Simulation summary

Calculations on Ba$_2$Na$_2$KH$_5$Br$_2$ [I4/mmm] with HSEsol yield a net magnetic moment μ of 0.0 μB/atom.
Calculations on the (101) surface of K2CeHgF8 [P4/n] with DFT (r2SCAN) (remark: perhaps lowered by a distortion) yield an E$_{surf}$ of 0.3 J/m².
Calculations on ZrSrSb [P4/nmm] with r²SCAN+rVV10 (remark: the magnetic order is undecided) yield a maximum on-site magnetic moment of 0.12 Bohr magnetons, a μ_0M_s of 0.00 T, an abs(P(E$_F$)) of 0.00 % and a FM stabilisation energy against the most favourable competing order of -0.6 meV per magnetic atom.
Calculations on SrB$_6$C$_{15}$N$_3$ [P$\bar{6}$] with DFT (r2SCAN) yield a density ρ of 1.91 g/cm³, a formation energy ΔE$_{cp}$ relative to the most competing phases of 90 meV per atom, an E$_{coh}$ of 7.04 eV/atom and a density of states at the Fermi level of 0.14 per eV per atom.
Calculations on Pb$_4$Ba$_8$O$_{15}$ [P4mm] (nonmagnetic calculation) with hybrid DFT (HSE06) yield a ΔE$_f$ of -2.0 eV/atom.
With DFT (r2SCAN), we obtain for Zr$_3$Ge$_2$Sb$_4$ [Pmm2] a modulus of rigidity (G) of 68 GPa and a Young's modulus (Y) of 166 GPa.
With DFT (r2SCAN), we obtain for the (210) surface plane of Ga$_2$CoSc$_5$ [Pbam] an E$_{surf}$ of 1.4 J/m².
With a learned potential, on a structure that the potential relaxed and DFT didn't, we obtain for In$_{10}$Ca$_9$Si$_{12}$O$_{48}$ [F222] an equilibrium volume V$_0$ from ML force field relaxation only (no DFT relaxation) of 11.56 Å^3/atom, a MLIP formation energy (MLIP-relaxed structure, no DFT relaxation) of -2.901 eV/atom and a ΔE$_{MLIP}$ vs. competing phases (MLIP-relaxed, not DFT-relaxed) of 38 meV per atom.
With HSE06+D3, we obtain for GeSi2C3 [Cmc21] a ΔE$_f$ of -0.1 eV/atom.
Calculations on Zr6RuSn2 [P-62m] with DFT (r2SCAN) yield a modulus of rigidity (G) of 50 GPa and a Young's modulus (Y) of 131 GPa.
Calculations on Cu$_7$K$_{40}$AsO$_{16}$Se$_8$ [P1] with HSEsol yield an atomic volume of 27 Å^3/atom.
Calculations on Cu$_2$B$_2$O$_3$I$_2$ [C2] with DFT (r2SCAN) yield a net magnetic moment μ of 0.0 μB/atom.